Task: estimate the r2SCAN meta-GGA result for AgMgF₆ (P-1, No. 2) (300 K).
Answer: size of cubic forces relative to harmonic forces in per cent for classical thermal motion 22, percentage of the inverse lifetime of heat-carrying phonons due to four-phonon collisions 9 and percentage of lattice thermal conductivity from wave-like tunnelling 6

Task: estimate the r2SCAN meta-GGA result for Sr₅Ga₆O₁₄ (P2₁/c, No. 14) (600 K).
Answer: size of cubic forces relative to harmonic forces in per cent for classical thermal motion 24, percentage of the inverse lifetime of heat-carrying phonons due to four-phonon collisions 21 and percentage of lattice thermal conductivity from wave-like tunnelling 63

Q: What does r2SCAN+rVV10 give for CdInSbTe (R3m, No. 160) (600 K)?
A: The size of cubic forces relative to harmonic forces in per cent for classical thermal motion is 30, the percentage of the inverse lifetime of heat-carrying phonons due to four-phonon collisions is 37 and the percentage of lattice thermal conductivity from wave-like tunnelling is 4.

Q: What does r2SCAN+rVV10 give for TlLuTe₂ (R-3m, No. 166) (300 K)?
A: The size of cubic forces relative to harmonic forces in per cent for classical thermal motion is 22, the percentage of the inverse lifetime of heat-carrying phonons due to four-phonon collisions is 18 and the percentage of lattice thermal conductivity from wave-like tunnelling is 6.

Task: estimate the r2SCAN+rVV10 result for MgSnAsP (I212121) (at 300 K).
Answer: size of cubic forces relative to harmonic forces in per cent for classical thermal motion 19, percentage of the inverse lifetime of heat-carrying phonons due to four-phonon collisions 9 and percentage of lattice thermal conductivity from wave-like tunnelling 1

Q: What does r2SCAN meta-GGA give for ScWN₃ (P2₁/m, No. 11) (600 K)?
A: The size of cubic forces relative to harmonic forces in per cent for classical thermal motion is 18, the percentage of the inverse lifetime of heat-carrying phonons due to four-phonon collisions is 6 and the percentage of lattice thermal conductivity from wave-like tunnelling is 5.

Q: What does r2SCAN meta-GGA give for ordered Cd₀.₂₅Zn₀.₇₅O (P3m1, No. 156) (300 K)?
A: The size of cubic forces relative to harmonic forces in per cent for classical thermal motion is 22, the percentage of the inverse lifetime of heat-carrying phonons due to four-phonon collisions is 15 and the percentage of lattice thermal conductivity from wave-like tunnelling is 1.

Q: What does r2SCAN+rVV10 give for ordered InAs₀.₂₅P₀.₇₅ (Amm2, No. 38) (300 K)?
A: The size of cubic forces relative to harmonic forces in per cent for classical thermal motion is 18, the percentage of the inverse lifetime of heat-carrying phonons due to four-phonon collisions is 30 and the percentage of lattice thermal conductivity from wave-like tunnelling is 0.00.